DFT results

crystal, symmetry, case, method, remark, result
a-Ga2O3, -, "Ga atom (bonded to 5 O; 3.19 Å from the defect) at interstitial H (charge -1; as H on metal; nearest metals Ga at 1.6 Å, Ga at 2.8 Å, Ga at 2.9 Å, Ga at 3.0 Å and Ga at 3.2 Å)", LAK on r2SCAN geometries, such values missed their lab check; a learned potential made the glass; usually not the lowest form at this charge, quadrupole coupling C_Q of ⁷¹Ga -11.5 MHz
α-quartz SiO2(10-10) with 7.6 vicinal silanols per nm², -, "reaction O-H* + SiMe3(NMe2) → O-SiMe3* + HNMe2 (first ligand exchange), surface cell area 1.31 nm²", ωB97M-V//r2SCAN+rVV10, r2SCAN+rVV10 missed its lab check on barriers; a barrierless path may exist; a higher saddle may lie on the way; a lower path may exist; the saddle covers only a later part of the step, activation barrier (from the start of the path) 0.81 eV; transition-state energy (relative to the separated reactants) -0.15 eV
a-InGaZnO4, -, "O atom (bonded to 1 Ga and 2 Zn; to 2 Ga and 2 Zn without the defect; 2.00 Å from the defect) at an O vacancy holding one H (charge +1; as H on metal; the missing O was bonded to 1 In, 1 Ga and 2 Zn; nearest metals Ga at 2.0 Å, Zn at 2.2 Å, Zn at 2.4 Å, In at 3.0 Å and Ga at 3.1 Å)", r²SCAN, such values missed their lab check; a learned potential made the glass, quadrupole coupling C_Q of ¹⁷O 5.24 MHz; field-gradient asymmetry η 0.89
Co at the Σ5 (310)[001] symmetric tilt grain boundary in fcc Cu, -, "solute in place of Cu, solute density per area 2.47 nm⁻²", PBEsol + Landauer transport, the same calculation in r2SCAN missed its lab check on pure metals' clean boundaries; the functionals differ widely on the added resistance; what a magnetic solute adds depends strongly on the functional; may not be converged, specific resistance added to the clean boundary's 0.176 fΩ m²; specific resistance 0.327 fΩ m²; mean electron reflection probability 27.3 %; Landauer conductance per area 0.8337 ×10¹⁵ S/m²
gaseous MoCl4(NMe2)⁻, -, "triplet, anion of: tetrachloro(dimethylamido)molybdenum", r2SCAN-D4//ωB97X-D3(BJ), "the singlet is spin-contaminated, so the true gap is probably about twice this", electronic energy of the singlet relative to the triplet 0.39 eV
"Si(100)-(2×1):H,NH2 (one of each per dimer, NH2 at the same end of every dimer in a row)", -, "band of the symmetric Mo-O stretch of O bonded to Mo (one mode per cell) at the reacting site after the step N-H* + MoO2Cl2 → N-MoO2Cl* + HCl, 1.2 nm² supercell", rev-vdW-DF2, not checked against measurements; the product may have lower forms, "infrared intensity (per cell, field normal to the surface) 1.3 km/mol"
β-Si3N4, -, "Mn at the Si position, charge -2, spin 5/2, about Cs symmetry, nucleus: Mn with 4 N at 1.97 to 1.99 Å, part of the defect and with the most spin", HSE, -, net spin on the atom (in its Voronoi cell) 4.471 electrons; net s spin on the atom (in its PAW sphere) 0.026 electrons; net p spin on the atom (in its PAW sphere) 0.078 electrons; net d spin on the atom (in its PAW sphere) 4.247 electrons
elementary step CH3CH2CH2* + * → CH3CH2CH* + H* on Ru(10-11), -, -, harmonic transition-state theory on r2SCAN+rVV10//rev-vdW-DF2, the same calculation in rev-vdW-DF2 missed its lab check on barriers, "log10 of the forward rate constant in s⁻¹ (200 °C) 9.4; log10 of the forward rate constant in s⁻¹ (300 °C) 10.1; log10 of the forward rate constant in s⁻¹ (400 °C) 10.6; log10 of the backward rate constant in s⁻¹ (300 °C, per site at unit coverages) 4.5"
"Al2O3(0001) (α phase, clean surface)", -, "Cl atom (bonded to Si; one of 2 alike) of intact adsorbed SiHCl3, at a coverage of 0.73/nm²", PBEsol ΔSCF on r2SCAN+rVV10 geometries, "its lab check passed, but had no case like this; at best metastable, as a reacted form is lower; a bond of the surface opens", "core-level Cl 2p3/2 binding energy (from the vacuum level of the adsorbate-free surface, calibrated to one measured line) 205.06 eV"
gaseous AlMe2(vinyl), -, name: dimethyl(vinyl)aluminium, CCSD(T)//ωB97X-D3(BJ), not checked against measurements, vertical ionization energy 9.91 eV; adiabatic ionization energy 8.98 eV
elementary step WHCl5* + * → WCl5* + H* on W(110), -, -, RPBE//rev-vdW-DF2, a pose with a barely broken bond is lower; the saddle is mainly another motion than the bond's breaking, activation barrier from the adsorbed reactant 0.03 eV
bare noncrystalline HfO2, -, "reaction HfCl4 → HfCl3* + Cl* at a full inhibitor layer of (dimethylamino)trimethylsilane (bound by SiMe3(NMe2) → SiC3H9* + C2H6N*; 0.8 per nm²), 1.19 nm² surface unit cell", rev-vdW-DF2//r2SCAN+rVV10, "not checked against measurements; from a constrained structure, not a true saddle; one patch of a glass that a learned potential made", "transition-state energy (relative to the separated reactants) -2.54 eV; activation barrier (from the adsorbed state) 0.07 eV; shift of the transition-state energy by the inhibitor (inhibited less uninhibited surface, each at its best site) 0.60 eV"
ferroelectric orthorhombic ZrO2, -, Sb at the Zr position, G₀W₀@r2SCAN + r2SCAN relaxation energies, the host's gap may be too narrow; not converged with the cell's size; not checked against measurements, transition level above valence band (+1/-1) 3.21 eV
elementary step CH2CH* + * → CH2C* + H* on Ir(111), -, -, r2SCAN+rVV10//rev-vdW-DF2, not checked against measurements, reaction energy (each species adsorbed separately) -0.60 eV
gaseous AlH2(OH2), -, name: aquadihydridoaluminium, ωB97M-V without VV10//ωB97X-D3(BJ), not checked against measurements, mean static electronic polarizability 8.20 Å³
gaseous TeOBr, -, name: bromooxotellurium, ωB97M-V//ωB97X-D3(BJ), -, change in the cation's energy on relaxing from the neutral's geometry -0.10 eV
aqueous species Ru(NH2OH)2(OH)(H2O)3²⁺, -, "octahedral, doublet, ligand bound by 2 amine N, protonated at O on N ×2; ligand, in any protonation state: hydroxylamine", ωB97M-V/SMD//B3LYP-D4 with 12 explicit outer waters, -, total intrinsic atomic orbital charge on the outer waters 0.45 e
cubic BAs, F-43m, "S on As's site, charge +1", GGA-PBEsol, -, distance from S to B (the 4 nearest B) 2.01 Å; stretching force constant between S and B (the 4 nearest B) 3.7 eV/Å²
Mo(110) with a (2×1) overlayer of 0.5 ML O in threefold hollow sites, -, "reaction aniline → NHPh* + H* (by N-H scission, with the H going to the surface's O), 1.12 nm² surface unit cell", rev-vdW-DF2//r2SCAN+rVV10, not checked against measurements, "reaction energy (from the separated reactants to the adsorbed products, with the surface annealed) -0.76 eV"
Si (Fd-3m) doped with 1.56 at.% substitutional Ge (7.7×10²⁰ cm⁻³), -, "regularly spaced neutral dopants, constrained to the pristine r2SCAN cell, no SO coupling", r²SCAN, not checked against measurements, "band velocity relative to the undoped band's (corrected for the array's band folding, conduction band, at the level that one electron per dopant would reach) 1; spectral weight kept by the unfolded band (conduction band, at the level that one electron per dopant would reach) 99 %; share of the band on Ge (conduction band, at the level that one electron per dopant would reach) 2.0 %; share of the band on the replaced atom before doping (conduction band, at the level that one electron per dopant would reach) 1.6 %"
4H-SiC(0001) slab with every top-layer silicon atom terminated by one hydrogen atom, -, "(dimethylamino)trimethylsilane adsorbed, 10 Pa gas pressure, 0.98 nm² cell", transition-state theory on r2SCAN+rVV10, not checked against measurements; on the hexagonally stacked one of this polytype's two terraces, "log10 of the equilibrium fractional coverage by the intact molecule, ignoring reactions (250 °C) -9.3"
elementary step CH3O* + * → CH3* + O* on Rh(111), -, -, RPBE//rev-vdW-DF2, not checked against measurements, reaction energy (each species adsorbed separately) -0.11 eV
MoI2* dissociation to MoI* + I* over the hexagonal MoSi2(10-11) surface with Si termination, -, -, harmonic transition-state theory on rev-vdW-DF2, this method missed its lab check on barriers; the surface itself rearranges, "log10 of the forward rate constant in s⁻¹ (200 °C) 9.6; log10 of the forward rate constant in s⁻¹ (300 °C) 10.1; log10 of the forward rate constant in s⁻¹ (400 °C) 10.4; log10 of the backward rate constant in s⁻¹ (300 °C, per site at unit coverages) 8.3"
gas-phase dissociative electron attachment e⁻ + V(OMe)2 → V(OMe)⁻ + OCH3, -, -, ωB97M-V//ωB97X-D3(BJ), not checked against measurements, thermochemical threshold energy at 0 K 3.98 eV